Within r2SCAN+SOC, the (101) surface plane of Au4 Pt1 Sc5 (P4/mmm) (slab thickness = 9.9 Å) is found to have a work function Φ of 3.68 eV.